* PtPd2LaSi (P4mm, no. 99): r2SCAN width of the energy range where the principal components of Re ε differ in sign 0.00 eV, interband ε2 averaged over 800–2500 nm 32